AlGaO3 [R-3, no. 148], at 4.5 GPa by DFT-PBEsol → volume per atom 9.0 Å3/atom
PbSi4C3Ge2 [R3m], at 8 GPa by r2SCAN+rVV10 → volume per atom 14.1 Å3/atom
Ni2PtRuSi4 [Pm, no. 6], +1.5% uniaxial strain along [100] by PET-MAD-S 1.6 (machine-learned potential) → volume per atom 13.2 Å3/atom
Cd2SSe [P3m1, no. 156], +0.75% biaxial strain in the (11-20) plane by MACE-MPA-0+D3(BJ) (machine-learned potential) → volume per atom 27.2 Å3/atom
Hf2ZrTi2N5 [R-3m], -1.5% uniaxial strain along [0001] by MACE-MPA-0 (machine-learned potential) → volume per atom 10.9 Å3/atom
MnHgS2 [P-4m2] by DFT-PBE (remark: not the ground state) → volume per atom 24.2 Å3/atom
Ag7NaO4 [R-3m, no. 166] by DFT (r2SCAN) → volume per atom 18.0 Å3/atom
Nb6SiC2N3 [Amm2, no. 38] by DFT-PBE → volume per atom 12.2 Å3/atom